Computed values

| crystal | system | method | remark | log10 of the rate constant of crossing the barrier in s⁻¹ (from the adsorbed state, 300 °C) | log10 of the rate constant of crossing the barrier in s⁻¹ (from the adsorbed state, 400 °C) | log10 of the rate constant of crossing the barrier in s⁻¹ (from the adsorbed state, 500 °C) |
|---|---|---|---|---|---|---|
| unpassivated Ge(111)-2×2 surface with germanium adatoms | reaction Sb(CH3)3(g) → Sb(CH3)2* + CH3* (dissociative adsorption; Sb(CH3)2 goes to the Ge adatom and CH3 to the Ge rest atom) at an adatom and the nearest rest atom (bare Ge and bare Ge), 1.66 nm² cell | transition-state theory on rev-vdW-DF2//r²SCAN+rVV10 | r2SCAN+rVV10 missed its lab check on barriers; a higher saddle may lie on the way; a spin crossing wasn't calculated; its electronic state is in doubt | 2.1 | 3.7 | 4.9 |